Compound & Space group & Case & Theory & Distance between Re and its nearest neighbor N in the 0 charge state [angstrom] & off-center displacement of Re (charge state 0) [angstrom] & Distance between Re and its nearest neighbor N in the -1 charge state [angstrom] & off-center displacement of Re (charge state -1) [angstrom] & Distance between Re and its nearest neighbor N in the -3 charge state [angstrom] & off-center displacement of Re (charge state -3) [angstrom] \\
\hline
silicon carbodiimide nitride & Aea2, orthorhombic & Re incorporated on the Si sublattice (Re_Si) & DD-RSH-CAM & 1.87 & 0.23 & 1.92 & 0.27 & 1.62 & 1.37 \\